Formula  Symmetry  System  observed  Method  Remark  Result
Ir3Ge7-type Mo3Sb7  -  -  -  DFT-PBEsol  -  DOS near EF (about ±0.4 eV) 0.840 states/eV per atom
Si7C  #12  under biaxial strain of +2.25% in the (001) plane  -  WC  -  DOS near EF (about ±0.4 eV) 0.089 states/eV per atom
Hf3ZrNb2N6  #156  under biaxial strain of +2.4% in the (0001) plane  -  DFT (LDA)  -  DOS near EF (about ±0.4 eV) 0.394 states/eV per atom
magnetite (Fe3O4)  Fd-3m  -  ordered moment = 3.82 μB (for Fe, A site, polarized neutron diffraction)  DFT-r2SCAN  not the ground state  DOS near EF (about ±0.4 eV) 0.446 states/eV per atom; spin polarization ratio near the Fermi energy -99.79 %; highest spin moment of any atom 4.041 μ_B
Mn2CoNi  #47  +2.25% biaxial strain parallel to (100), zero out-of-plane strain  -  DFT-PBE  -  DOS near EF (about ±0.4 eV) 1.233 states/eV per atom; spin polarization ratio near the Fermi energy -28.07 %; highest spin moment of any atom 2.778 μ_B; strain energy 5.010 meV atom⁻¹; direction-averaged in-plane stress σip (positive for tension) 4.896 GPa
Nb2CN  Fd-3m  -  -  vdW-DF  -  DOS near EF (about ±0.4 eV) 0.363 states/eV per atom
Ag2CuSn  #156  pressurized to 8 GPa  -  DFT (LDA)  -  DOS near EF (about ±0.4 eV) 0.334 states/eV per atom
W3ReS6Se2  #156  -  -  revTPSS  -  DOS near EF (about ±0.4 eV) 0.207 states/eV per atom
Co8Sb3As  #99  ferromagnetic  -  optB86b-vdW  -  DOS near EF (about ±0.4 eV) 1.376 states/eV per atom; spin polarization ratio near the Fermi energy -39.46 %; highest spin moment of any atom 1.064 μ_B
TiMo3Se3Te5  #156  +3% biaxial strain parallel to (0001), zero out-of-plane strain  -  rev-vdW-DF2  -  DOS near EF (about ±0.4 eV) 0.269 states/eV per atom; direction-averaged in-plane stress σip (positive for tension) 4.276 GPa
VCo2NiSi2  P21/m  +1% uniaxial strain along [001]  -  revPBE  -  DOS near EF (about ±0.4 eV) 0.868 states/eV per atom
HfNbV2S8  P2/m  -  -  DFT-PBE  doubtful: the cells may be in different spin or electronic states, so their differences needn't come from the stated change  DOS near EF (about ±0.4 eV) 0.618 states/eV per atom
Ta2Mo2Se5Te3  #156  -  -  DFT (LDA)  doubtful  DOS near EF (about ±0.4 eV) 0.438 states/eV per atom
Tl4GaAlSb6  #6  keeping the In4GaAlSb6 lattice  -  DFT-PBE  doubtful  DOS near EF (about ±0.4 eV) 0.112 states/eV per atom
Ba2MnCdO4  #123  under biaxial strain of +2.4% in the (001) plane  -  optB86b-vdW+U  -  DOS near EF (about ±0.4 eV) 0.145 states/eV per atom; highest spin moment of any atom 3.111 μ_B
WMo7N8  P3m1  +1% biaxial strain in the (0001) plane, other dimensions held  -  DFT-r2SCAN  -  DOS near EF (about ±0.4 eV) 0.358 states/eV per atom; direction-averaged in-plane stress σip (positive for tension) 7.228 GPa
spinel LiTi2O4  Fd-3m  +4.5% biaxial strain in the (001) plane  -  DFT-PBEsol  -  DOS near EF (about ±0.4 eV) 0.338 states/eV per atom; strain energy 24.52 meV atom⁻¹; direction-averaged in-plane stress σip (positive for tension) 8.028 GPa
Ni8GeSi7  Pm  +3.6% uniaxial strain along [001]  -  DFT (LDA)  -  DOS near EF (about ±0.4 eV) 0.323 states/eV per atom
Ru3IrO8  #12  +1.5% biaxial strain parallel to (001), zero out-of-plane strain  -  BLYP  -  DOS near EF (about ±0.4 eV) 0.620 states/eV per atom; strain energy 8.659 meV atom⁻¹; direction-averaged in-plane stress σip (positive for tension) 8.024 GPa
Co5Ni3SiGe3  P3m1  -  -  DFT-PBE  -  DOS near EF (about ±0.4 eV) 0.810 states/eV per atom; spin polarization ratio near the Fermi energy -12.30 %; highest spin moment of any atom 0.550 μ_B
HfTi4S5Se5  P3m1  -  -  DFT (LDA)  -  DOS near EF (about ±0.4 eV) 0.291 states/eV per atom
TiVO4  #113  under biaxial strain of +1.5% in the (001) plane  -  LAK  -  DOS near EF (about ±0.4 eV) 0.256 states/eV per atom; spin polarization ratio near the Fermi energy 99.42 %; highest spin moment of any atom 0.991 μ_B
Lu2ScTl9  #164  -  -  PW91  -  DOS near EF (about ±0.4 eV) 0.517 states/eV per atom
HfVO4  Pc  spins ferromagnetic  -  DFT (LDA)  -  DOS near EF (about ±0.4 eV) 0.387 states/eV per atom; spin polarization ratio near the Fermi energy 88.40 %; highest spin moment of any atom 0.956 μ_B